crystal & system & functional & remark & result \\
\hline
Si-H bond cleavage in Si(OSiH$_{3}$)$_{2}$(SiH$_{3}$)-H (cluster model of Si native oxide) by aqueous NH$_{2}$O⁻ & associative pathway, 3 additional explicit waters, etchant concentration 1 mol/L & ωB97M-V/SMD//B3LYP-D4 & this method missed its lab check; no saddle was found, so a constrained structure stands in for it & Gibbs energy of the first transition state relative to the separated reactants (Si-O forms, 25 °C) 28.1 kJ/mol \\
the aqueous cleavage of the Si-Si bond of SiF3-SiH2SiH3 (a cluster model of silicon) by HF2⁻ & 3 further explicit waters, etchant at 1 mol/L, associative path & ωB97M-V/C-PCM//B3LYP-D4 & this method missed its lab check; no saddle was found, so a constrained structure stands in for it & Gibbs energy of the first transition state relative to the separated reactants (Si-F forms, 25 °C) 32.3 kJ/mol \\
the aqueous cleavage of the Ge-O bond of GeH3-OH by water & 3 further explicit waters, in pure water, associative path & ωB97M-V/C-PCM//B3LYP-D4 & this method missed its lab check; in ωB97M-V/SMD it lies below a neighboring minimum, so is no barrier from that side & Gibbs energy of the first transition state relative to the separated reactants (Ge-O forms and 2 H transfers, 25 °C) 99.1 kJ/mol \\
F⁻-induced Si–O bond scission in the SiO$_{2}$ model cluster Si(OSiH$_{3}$)F$_{2}$-OSiH$_{3}$ in water & associative pathway, 2 additional explicit waters, etchant concentration 1 mol/L & LC-ωPBE-D3(BJ)/SMD//B3LYP-D4 & this method missed its lab check; no saddle was found, so a constrained structure stands in for it; in ωB97M-V/SMD it lies below a neighboring minimum, so is no barrier from that side & Gibbs energy of the first transition state relative to the separated reactants (Si-F forms, 25 °C) 34.6 kJ/mol \\
aqueous-phase Si-C oxidation of Si(OH)F$_{2}$-CH$_{2}$SiH$_{3}$ (cluster model of either SiC or SiCO) by H$_{2}$SO$_{5}$ & multi-step oxidation pathway, 3 extra explicit waters, 1 mol L⁻¹ pre-associated etchant & r²SCAN-D4/SMD//B3LYP-D4 & this method missed its lab check; in ωB97M-V/SMD it lies below a neighboring minimum, so is no barrier from that side & Gibbs energy of the first transition state relative to the separated reactants (Si-O forms and H transfer, 25 °C) 57.6 kJ/mol \\
the aqueous cleavage of the B-N bond of B(NH2)(OH)-NHB(NH2)2 (a cluster model of boron nitride) by water & 3 further explicit waters, in pure water, associative path & LC-ωPBE-D3(BJ)/SMD//B3LYP-D4 & this method missed its lab check; in ωB97M-V/SMD it lies below a neighboring minimum, so is no barrier from that side & Gibbs energy of the first transition state relative to the separated reactants (B-O forms, 25 °C) 78.3 kJ/mol; Gibbs energy of the third transition state relative to the separated reactants (H transfer, 25 °C) 21.2 kJ/mol \\
aqueous-phase Si–F bond cleavage by H2O in a Si(SiH$_{3}$)$_{3}$–F cluster representing silicon after halogen etching & 6 additional explicit water molecules, pure water, associative mechanism & r²SCAN-D4/SMD//B3LYP-D4 & this method missed its lab check; in ωB97M-V/SMD it lies below a neighboring minimum, so is no barrier from that side & Gibbs energy of the first transition state relative to the separated reactants (Si-O forms and H transfer, 25 °C) 47.8 kJ/mol \\
the aqueous oxidation of the Cd-S bond of Cd(OH)(H2O)2-SH (a cluster model of CdS) by Br2 & 3 further explicit waters, etchant at 1 mol/L, multistep oxidation & LC-ωPBE-D3(BJ)/SMD//B3LYP-D4 & this method missed its lab check; no saddle was found, so a constrained structure stands in for it; includes the metal's uptake of water; the metal may hold too few waters & Gibbs energy of the first transition state relative to the separated reactants (S-Br forms, 25 °C) 7.4 kJ/mol \\
HF-mediated Si–Ge bond scission in the SiGe model cluster Si(GeH$_{3}$)(SiH$_{3}$)(OH)-GeH$_{3}$ in water & associative pathway, 3 additional explicit waters, etchant concentration 1 mol/L & ωB97M-V/SMD//B3LYP-D4 & this method missed its lab check; in ωB97M-V/SMD it lies below a neighboring minimum, so is no barrier from that side & Gibbs energy of the first transition state relative to the separated reactants (Si-F forms and 2 H transfers, 25 °C) 56.9 kJ/mol \\
Ge–N bond cleavage in GeF$_{3}$-NHGe(OH)$_{3}$ (a cluster model of an oxidized germanium nitride surface) by OH⁻ in aqueous solution & associative pathway, 3 additional explicit waters, etchant concentration 1 mol/L & PBE0-D3(BJ)/SMD//B3LYP-D4 & this method missed its lab check; no saddle was found, so a constrained structure stands in for it & Gibbs energy of the first transition state relative to the separated reactants (Ge-O forms, 25 °C) -2.1 kJ/mol \\
wet chemical oxidation of the In-Sb bond in InSb (cluster model In(OH)$_{2}$(H$_{2}$O)-SbH$_{2}$) by aqueous Br$_{2}$ & 1 M etchant, +3 explicit H2O, multi-step oxidation & PBE0-D3(BJ)/SMD//B3LYP-D4 & this method missed its lab check; no saddle was found, so a constrained structure stands in for it; includes the metal's uptake of water; the metal may hold too few waters & Gibbs energy of the first transition state relative to the separated reactants (Sb-Br forms and Br-Br breaks, 25 °C) 9.9 kJ/mol \\
the aqueous cleavage of the Ge-H bond of GeH3-H by NH2O⁻ & 3 further explicit waters, etchant at 1 mol/L, direct path with no adduct & ωB97M-V/C-PCM//B3LYP-D4 & this method missed its lab check; no saddle was found, so a constrained structure stands in for it & Gibbs energy of the first transition state relative to the separated reactants (Ge-O forms and Ge-H breaks, 25 °C) 110.0 kJ/mol \\